Simulation summary

Task: estimate the DFT-LDA result for polar orthorhombic (Pca21) Hf0.5Zr0.5O2 with Ca on 3.12% of the cation sites and compensating vacancies on 1.56% of the O sites (stress-free, one quasi-random Zr16Hf15CaO63 cell).
Answer: orientationally averaged static dielectric constant, clamped cell 23.0, long-axis (a) static dielectric constant, strain-clamped 20.1, ε_22(0), electronic plus ionic, at fixed strain 24.5 and clamped static relative permittivity along the polar axis c 24.3

Q: What does r²SCAN give for P21/c-phase Hf₀.₅Zr₀.₅O₂ with an uncompensated oxygen-vacancy concentration of 3.12% of oxygen sites (lattice-matched to the polar phase's (001) plane under 0% biaxial strain, own minimum-energy orientation, cation disorder from a single Hf₁₆Zr₁₆O₆₂ SQS) (remark: not checked against measurements)?
A: The orientationally averaged static dielectric constant, clamped cell is 19.2, the static ε^S_33 in the film frame, long axis along the normal and twofold axis in the plane is 16.0, the ⟨ε_∞⟩ is 5.14, the smallest principal static relative permittivity, strain-clamped is 15.7, the second-largest principal static permittivity at constant strain is 20.3 and the ε_max^S (static, largest principal value) is 21.4.

Q: What does DFT-LDA give for polar orthorhombic HfO₂ (space group 29) with cation-site Y at 6.25% and compensating O vacancies on 1.56% of the O sublattice ((001)-oriented film at -1% biaxial strain, single Hf₃₀Y₂O₆₃ special quasirandom structure) (remark: not checked against measurements)?
A: The orientationally averaged static dielectric constant, clamped cell is 20.5, the clamped out-of-plane dielectric constant of the film (static) is 21.5, the ⟨ε_∞⟩ is 5.09, the long-axis (a) static dielectric constant, strain-clamped is 18.2, the ε_22(0), electronic plus ionic, at fixed strain is 21.9 and the clamped static relative permittivity along the polar axis c is 21.5.

Q: What does r²SCAN+rVV10 give for Ti-doped monoclinic ZrO₂ (P21/c) with 6.25% of cation sites substituted (lattice-matched to the polar phase's (001) plane under +1% biaxial strain, own minimum-energy orientation, cation disorder from a single Zr₃₀Ti₂O₆₄ SQS) (remark: not checked against measurements)?
A: The orientationally averaged static dielectric constant, clamped cell is 22.0, the static ε^S_33 in the film frame, long axis along the normal and twofold axis in the plane is 17.7, the ⟨ε_∞⟩ is 5.03, the smallest principal static relative permittivity, strain-clamped is 17.2, the second-largest principal static permittivity at constant strain is 24.1 and the ε_max^S (static, largest principal value) is 24.8.

Q: What does r²SCAN give for tetragonal ZrO₂:Zn,Mo (P42/nmc, 3.12% Zn and 3.12% Mo relative to all cations) (fully relaxed, single Zr₃₀ZnMoO₆₄ SQS) (remark: the same calculation in r2SCAN+rVV10 missed its lab check)?
A: The orientationally averaged static dielectric constant, clamped cell is 51.9, the smallest principal static relative permittivity, strain-clamped is 19.2, the second-largest principal static permittivity at constant strain is 62.7 and the ε_max^S (static, largest principal value) is 73.6.

Q: What does r²SCAN+rVV10 give for polar orthorhombic (Pca21) Hf0.5Zr0.5O2 with Gd on 12.5% of the cation sites and compensating vacancies on 3.12% of the O sites ((001) film at 0% biaxial strain, one quasi-random Hf14Zr14Gd4O62 cell) (remark: not checked against measurements)?
A: The orientationally averaged static dielectric constant, clamped cell is 24.0, the clamped out-of-plane dielectric constant of the film (static) is 27.2, the ⟨ε_∞⟩ is 4.76, the long-axis (a) static dielectric constant, strain-clamped is 20.6, the ε_22(0), electronic plus ionic, at fixed strain is 24.1 and the clamped static relative permittivity along the polar axis c is 27.2.

Q: What does r²SCAN give for Pca2₁ ZrO₂ with La on 6.25% and Nb on 6.25% of the cation sites ((001)-oriented film at +2% biaxial strain, single Zr₂₈La₂Nb₂O₆₄ special quasirandom structure) (remark: not checked against measurements)?
A: The orientationally averaged static dielectric constant, clamped cell is 33.3, the clamped out-of-plane dielectric constant of the film (static) is 38.0, the ⟨ε_∞⟩ is 5.03, the long-axis (a) static dielectric constant, strain-clamped is 23.0, the ε_22(0), electronic plus ionic, at fixed strain is 38.9 and the clamped static relative permittivity along the polar axis c is 38.0.

Task: estimate the GGA-PBEsol result for cerium-doped Hf₀.₅Zr₀.₅O₂ in the polar Pca2_1 phase, Ce on 6.25% of cation sites ((111)-oriented film at 0% biaxial strain, single Hf₁₅Zr₁₅Ce₂O₆₄ special quasirandom structure) (remark: not checked against measurements).
Answer: orientationally averaged static dielectric constant, clamped cell 25.6, clamped out-of-plane dielectric constant of the film (static) 25.7, ⟨ε_∞⟩ 5.50, long-axis (a) static dielectric constant, strain-clamped 22.3, ε_22(0), electronic plus ionic, at fixed strain 28.0 and clamped static relative permittivity along the polar axis c 26.5

Task: estimate the r²SCAN result for t-phase HfO₂ (P42/nmc) with 12.5% Sm (cation-site basis) and 3.12% compensating O vacancies (O-site basis) (fully relaxed, single Hf₂₈Sm₄O₆₂ SQS) (remark: the same calculation in r2SCAN+rVV10 missed its lab check; the tetragonal cell is distorted, and is tetragonal only on average; nearer to cubic than to tetragonal).
Answer: orientationally averaged static dielectric constant, clamped cell 29.3, smallest principal static relative permittivity, strain-clamped 25.6, second-largest principal static permittivity at constant strain 30.7 and ε_max^S (static, largest principal value) 31.6

Q: What does r²SCAN+rVV10 give for tetragonal (P42/nmc) Hf0.5Zr0.5O2 with Ba on 6.25% of the cation sites and compensating vacancies on 3.12% of the O sites (clamped to the polar phase's (001) plane at -2% biaxial strain, in its own lowest orientation, one quasi-random Hf15Zr15Ba2O62 cell) (remark: this method missed its lab check; the tetragonal cell is distorted, and is tetragonal only on average)?
A: The orientationally averaged static dielectric constant, clamped cell is 26.5, the static dielectric constant ε_33 along the film normal (fixed strain, 4-fold axis along the normal) is 23.4, the smallest principal static relative permittivity, strain-clamped is 22.6, the second-largest principal static permittivity at constant strain is 27.1 and the ε_max^S (static, largest principal value) is 29.7.

Task: estimate the GGA-PBEsol result for Pca2₁ HfO₂ with Lu on 12.5% and Ta on 12.5% of the cation sites (fully relaxed, single Hf₂₄Lu₄Ta₄O₆₄ SQS).
Answer: orientationally averaged static dielectric constant, clamped cell 23.3, long-axis (a) static dielectric constant, strain-clamped 20.9, ε_22(0), electronic plus ionic, at fixed strain 25.9 and clamped static relative permittivity along the polar axis c 22.9

Q: What does GGA-PBEsol give for polar orthorhombic Hf₀.₅Zr₀.₅O₂ (space group 29) with cation-site Mg at 3.12% and compensating O vacancies on 1.56% of the O sublattice ((001)-oriented film at -1% biaxial strain, single Zr₁₆Hf₁₅MgO₆₃ special quasirandom structure) (remark: not checked against measurements)?
A: The orientationally averaged static dielectric constant, clamped cell is 23.3, the clamped out-of-plane dielectric constant of the film (static) is 25.0, the ⟨ε_∞⟩ is 5.25, the long-axis (a) static dielectric constant, strain-clamped is 20.3, the ε_22(0), electronic plus ionic, at fixed strain is 24.7 and the clamped static relative permittivity along the polar axis c is 25.0.

Q: What does DFT-LDA give for a SrHfO₃-based perovskite alloy with 1 Mg on the Hf sublattice and 2 La on the Sr sublattice per 8 formula units (lowest-energy configuration found, zero stress, space group P1, pseudocubic axes a ≤ b ≤ c, single-domain response at 0 K and constant strain) (remark: the same calculation in r2SCAN+rVV10 missed its lab check)?
A: The isotropic average of the static dielectric tensor is 26.9, the static k-value in the a direction is 27.5, the static permittivity in the b direction is 26.4 and the static relative permittivity along the c axis is 26.6.

Q: What does r²SCAN give for La,Gd-codoped m-ZrO₂ (P21/c), 6.25% La and 6.25% Gd per cation site, compensating V_O on 3.12% of O sites (fully relaxed, single Zr₂₈La₂Gd₂O₆₂ SQS)?
A: The orientationally averaged static dielectric constant, clamped cell is 21.1, the smallest principal static relative permittivity, strain-clamped is 18.0, the second-largest principal static permittivity at constant strain is 21.8 and the ε_max^S (static, largest principal value) is 23.4.

Task: estimate the DFT-LDA result for tetragonal (P42/nmc) ZrO2 with Ga on 6.25% of the cation sites and compensating vacancies on 1.56% of the O sites (clamped to the polar phase's (001) plane at -3% biaxial strain, in its own lowest orientation, one quasi-random Zr30Ga2O63 cell) (remark: the same calculation in r2SCAN+rVV10 missed its lab check).
Answer: orientationally averaged static dielectric constant, clamped cell 32.6, static dielectric constant ε_33 along the film normal (fixed strain, 4-fold axis along the normal) 19.9, smallest principal static relative permittivity, strain-clamped 19.9, second-largest principal static permittivity at constant strain 35.8 and ε_max^S (static, largest principal value) 42.0

Q: What does DFT-LDA give for TiO₂ (rutile) ((101) film at 0% biaxial strain, space group P42/mnm, the ideal rutile cell's axes, single domain at 0 K and fixed strain) (remark: the same calculation in r2SCAN+rVV10 missed its lab check; functionals disagree over twofold along one direction; undoped rutile TiO2 comes out much too soft)?
A: The isotropic average of the static dielectric tensor is 242, the static k value in the film thickness direction is 294, the static k-value in the a direction is 195, the static permittivity in the b direction is 196 and the static relative permittivity along the c axis is 336.

Task: estimate the r²SCAN result for Pca2₁ ZrO₂ with Y on 6.25% and Nb on 6.25% of the cation sites ((001)-oriented film at 0% biaxial strain, single Zr₂₈Y₂Nb₂O₆₄ special quasirandom structure) (remark: not checked against measurements).
Answer: orientationally averaged static dielectric constant, clamped cell 27.0, clamped out-of-plane dielectric constant of the film (static) 29.2, ⟨ε_∞⟩ 5.07, long-axis (a) static dielectric constant, strain-clamped 22.5, ε_22(0), electronic plus ionic, at fixed strain 29.4 and clamped static relative permittivity along the polar axis c 29.2

Task: estimate the r²SCAN result for Ni-doped m-Hf₀.₅Zr₀.₅O₂ (P21/c), 9.38 cat% Ni, with 4.69% compensating O vacancies (fully relaxed, single Zr₁₅Hf₁₄Ni₃O₆₁ SQS).
Answer: orientationally averaged static dielectric constant, clamped cell 18.0, smallest principal static relative permittivity, strain-clamped 15.5, second-largest principal static permittivity at constant strain 18.8 and ε_max^S (static, largest principal value) 19.9

Task: estimate the r²SCAN+rVV10 with PBEsol's Born charges and ε∞ result for Zr-substituted perovskite SrTiO₃ (1 Zr on Ti sites per 4 formula units) ((001)-oriented film under -1% epitaxial strain, P1 symmetry, pseudocubic axes a ≤ b, monodomain at 0 K and fixed strain) (remark: this method missed its lab check; for one orientation of the dopants; the cell is polar, so this may be a frozen ferroelectric's response; omits the quantum motion that keeps real SrTiO3 non-polar).
Answer: isotropic average of the static dielectric tensor 466, static k value in the film thickness direction 42.3, static k-value in the a direction 660, static permittivity in the b direction 690 and static relative permittivity along the c axis 42.3

Q: What does r²SCAN give for polar orthorhombic Hf₀.₅Zr₀.₅O₂ (space group 29) with cation-site Be at 3.12% and compensating O vacancies on 1.56% of the O sublattice ((001)-oriented film at +2% biaxial strain, single Zr₁₆Hf₁₅BeO₆₃ special quasirandom structure) (remark: not checked against measurements)?
A: The orientationally averaged static dielectric constant, clamped cell is 26.0, the clamped out-of-plane dielectric constant of the film (static) is 27.3, the ⟨ε_∞⟩ is 4.76, the long-axis (a) static dielectric constant, strain-clamped is 20.9, the ε_22(0), electronic plus ionic, at fixed strain is 29.8 and the clamped static relative permittivity along the polar axis c is 27.3.

Q: What does r²SCAN+rVV10 with PBEsol's Born charges and ε∞ give for rutile TiO₂ with 1 La_Ti and 1 Li_i per 8-f.u. cell (minimum-energy configuration among those tried, relaxed to σ = 0, SG P1, ideal rutile axes a ≤ b, one domain, 0 K, constant strain) (remark: this method missed its lab check; the rutile cell is partly reconstructed; the cell is polar, so this may be a frozen ferroelectric's response; undoped rutile TiO2 comes out much too soft)?
A: The isotropic average of the static dielectric tensor is 36.9, the static k-value in the a direction is 26.9, the static permittivity in the b direction is 28.9 and the static relative permittivity along the c axis is 54.7.

Task: estimate the r²SCAN result for Sr-doped m-Hf₀.₅Zr₀.₅O₂ (P21/c), 3.12 cat% Sr, with 1.56% compensating O vacancies (lattice-matched to the polar phase's (001) plane under -3% biaxial strain, own minimum-energy orientation, cation disorder from a single Zr₁₆Hf₁₅SrO₆₃ SQS) (remark: not checked against measurements).
Answer: orientationally averaged static dielectric constant, clamped cell 17.9, static ε^S_33 in the film frame, long axis along the normal and twofold axis in the plane 15.7, ⟨ε_∞⟩ 4.70, smallest principal static relative permittivity, strain-clamped 15.3, second-largest principal static permittivity at constant strain 18.9 and ε_max^S (static, largest principal value) 19.6

Task: estimate the r²SCAN result for HfO₂, polar orthorhombic phase (Pca21) ((101) thin film under 0% biaxial strain) (remark: not checked against measurements).
Answer: orientationally averaged static dielectric constant, clamped cell 21.6, clamped out-of-plane dielectric constant of the film (static) 20.6, ⟨ε_∞⟩ 4.71, long-axis (a) static dielectric constant, strain-clamped 19.2, ε_22(0), electronic plus ionic, at fixed strain 23.7 and clamped static relative permittivity along the polar axis c 22.0

Q: What does HSE give for t-phase Hf₀.₅Zr₀.₅O₂ (P42/nmc) with 6.25% Sm (cation-site basis) and 1.56% compensating O vacancies (O-site basis) (fully relaxed, single Hf₁₅Zr₁₅Sm₂O₆₃ SQS) (remark: the same calculation in r2SCAN+rVV10 missed its lab check; the tetragonal cell is distorted, and is tetragonal only on average)?
A: The orientationally averaged static dielectric constant, clamped cell is 35.4, the smallest principal static relative permittivity, strain-clamped is 21.6, the second-largest principal static permittivity at constant strain is 39.8 and the ε_max^S (static, largest principal value) is 44.9.

Q: What does r²SCAN give for polar orthorhombic Hf₀.₅Zr₀.₅O₂ (space group 29) with cation-site Y at 6.25% and compensating O vacancies on 1.56% of the O sublattice ((111)-oriented film at -1% biaxial strain, single Hf₁₅Zr₁₅Y₂O₆₃ special quasirandom structure) (remark: not checked against measurements)?
A: The orientationally averaged static dielectric constant, clamped cell is 22.9, the clamped out-of-plane dielectric constant of the film (static) is 23.2, the ⟨ε_∞⟩ is 4.80, the long-axis (a) static dielectric constant, strain-clamped is 19.8, the ε_22(0), electronic plus ionic, at fixed strain is 24.2 and the clamped static relative permittivity along the polar axis c is 24.6.

Q: What does r²SCAN+rVV10 give for Al-doped m-HfO₂ (P21/c), 6.25 cat% Al, with 1.56% compensating O vacancies (lattice-matched to the polar phase's (001) plane under -1% biaxial strain, own minimum-energy orientation, cation disorder from a single Hf₃₀Al₂O₆₃ SQS) (remark: not checked against measurements)?
A: The orientationally averaged static dielectric constant, clamped cell is 16.9, the static ε^S_33 in the film frame, long axis along the normal and twofold axis in the plane is 14.7, the ⟨ε_∞⟩ is 4.51, the smallest principal static relative permittivity, strain-clamped is 14.2, the second-largest principal static permittivity at constant strain is 17.8 and the ε_max^S (static, largest principal value) is 18.5.

Task: estimate the r²SCAN result for tetragonal (P42/nmc) Hf0.5Zr0.5O2 with S on 6.25% of the anion sites (stress-free, one quasi-random Hf16Zr16O60S4 cell) (remark: the same calculation in r2SCAN+rVV10 missed its lab check; the tetragonal cell is distorted, and is tetragonal only on average).
Answer: orientationally averaged static dielectric constant, clamped cell 40.0, smallest principal static relative permittivity, strain-clamped 20.9, second-largest principal static permittivity at constant strain 38.2 and ε_max^S (static, largest principal value) 60.9

Task: estimate the GGA-PBEsol result for t-phase ZrO₂ (P42/nmc) with 6.25% Y (cation-site basis) and 1.56% compensating O vacancies (O-site basis) (lattice-matched to the polar phase's (111) plane under 0% biaxial strain, own minimum-energy orientation, cation disorder from a single Zr₃₀Y₂O₆₃ SQS) (remark: the same calculation in r2SCAN+rVV10 missed its lab check).
Answer: orientationally averaged static dielectric constant, clamped cell 42.9, out-of-plane static dielectric constant (constant strain, fourfold axis ~55° from the surface normal) 41.2, smallest principal static relative permittivity, strain-clamped 22.1, second-largest principal static permittivity at constant strain 52.9 and ε_max^S (static, largest principal value) 53.8

Q: What does DFT-LDA give for monoclinic (P21/c) HfO2 with Lu on 6.25% of the cation sites and compensating vacancies on 1.56% of the O sites (stress-free, one quasi-random Hf30Lu2O63 cell)?
A: The orientationally averaged static dielectric constant, clamped cell is 17.1, the smallest principal static relative permittivity, strain-clamped is 14.2, the second-largest principal static permittivity at constant strain is 17.8 and the ε_max^S (static, largest principal value) is 19.4.

Q: What does r²SCAN+rVV10 give for t-phase ZrO₂ (P42/nmc) with 6.25% In (cation-site basis) and 1.56% compensating O vacancies (O-site basis) (lattice-matched to the polar phase's (111) plane under -2% biaxial strain, own minimum-energy orientation, cation disorder from a single Zr₃₀In₂O₆₃ SQS) (remark: this method missed its lab check; linear only in small fields)?
A: The orientationally averaged static dielectric constant, clamped cell is 42.2, the out-of-plane static dielectric constant (constant strain, fourfold axis ~55° from the surface normal) is 55.4, the smallest principal static relative permittivity, strain-clamped is 19.1, the second-largest principal static permittivity at constant strain is 37.5 and the ε_max^S (static, largest principal value) is 70.0.

Task: estimate the GGA-PBEsol result for polar orthorhombic HfO₂ (space group 29) with cation-site Al at 12.5% and compensating O vacancies on 3.12% of the O sublattice ((001)-oriented film at +2% biaxial strain, single Hf₂₈Al₄O₆₂ special quasirandom structure) (remark: not checked against measurements; a more distorted form of the stress-free polar phase is lower).
Answer: orientationally averaged static dielectric constant, clamped cell 26.3, clamped out-of-plane dielectric constant of the film (static) 29.3, ⟨ε_∞⟩ 4.85, long-axis (a) static dielectric constant, strain-clamped 21.1, ε_22(0), electronic plus ionic, at fixed strain 28.5 and clamped static relative permittivity along the polar axis c 29.3

Task: estimate the GGA-PBEsol result for t-phase ZrO₂ (space group P42/nmc) with 6.25 cation% Si (lattice-matched to the polar phase's (001) plane under +1% biaxial strain, own minimum-energy orientation, cation disorder from a single Zr₃₀Si₂O₆₄ SQS) (remark: the same calculation in r2SCAN+rVV10 missed its lab check; the tetragonal cell is distorted, and is tetragonal only on average).
Answer: orientationally averaged static dielectric constant, clamped cell 31.0, clamped out-of-plane static dielectric constant with the c axis lying in the film plane 37.8, smallest principal static relative permittivity, strain-clamped 20.5, second-largest principal static permittivity at constant strain 30.7 and ε_max^S (static, largest principal value) 41.7